We ran DFT (r2SCAN) on tetragonal Sc₂InN₃ (space group I4/mmm) (10 GPa) (remark: without LO-TO splitting) and found that its top optical phonon is 617 cm⁻¹.